Calculated properties

crystal & symmetry & theory & result \\
\hline
Eu2ZnP2 & Cmc2_1 & r2SCAN & ε2 at 3 eV excluding the intraband (Drude) term 9.4; ε2 at 5 eV excluding the intraband (Drude) term 10 \\
InGaRhS4 & Imma & r2SCAN & ε2 at 0.5 eV excluding the intraband (Drude) term 13; ε2 at 0.75 eV excluding the intraband (Drude) term 11; ε2 at 1 eV excluding the intraband (Drude) term 12; ε2 at 1.25 eV excluding the intraband (Drude) term 8.1; ε2 at 1.5 eV excluding the intraband (Drude) term 4.2; ε2 at 2 eV excluding the intraband (Drude) term 3.5 \\